Calculated properties

crystal	system	theory	remark	lower limit of log10 of the uptake rate on Cl-terminated Si over that on SiO2 (400 °C)	lower limit of log10 of the uptake rate on Cl-terminated Si over that on SiO2 (500 °C)	lower limit of log10 of the uptake rate on Cl-terminated Si over that on SiO2 (600 °C)	upper limit of log10 of the uptake rate on Cl-terminated Si over that on SiO2 (400 °C)	upper limit of log10 of the uptake rate on Cl-terminated Si over that on SiO2 (500 °C)	upper limit of log10 of the uptake rate on Cl-terminated Si over that on SiO2 (600 °C)
Si(100)-(2×1):Cl with one Cl per dimer atom versus amorphous SiO2 with 4.1 OH nm⁻²	initial uptake of SiCl4 with no inhibitor, gas-phase precursor at a pressure of 10 Pa	transition-state theory on optB88-vdW//r2SCAN+rVV10 (no better than guessing on published processes)	r2SCAN+rVV10 missed its lab check on sticking probabilities; first steps on ideal surfaces, not a film's selectivity; one patch of a glass that a learned potential made; the limits are for a further step that takes 1 s or no time; the reference surface relaxed to a lower form; the slab has a lower form; this approach missed its lab check on selectivity	-21.2	-20.0	-19.1	-19.5	-16.9	-14.8